First-principles data

PBEsol+DMFT predicts that dititanium oxide (Ti₂O) (P4₂/mnm) has a theoretical band-gap energy of 0.00 eV.
PBEsol predicts that BaV₃O₈ (P2₁/m) has a formation energy from the elements of -2.64 eV per atom.
PBEsol predicts that Al₃PBi₂ (P4/mmm) has a cell volume per atom of 21.1 Å³/atom.
PBEsol predicts that W₂Ge₃ (C2/m) has a density of states N(E) averaged over approximately EF ± 0.2 eV of 0.447 states/eV per atom.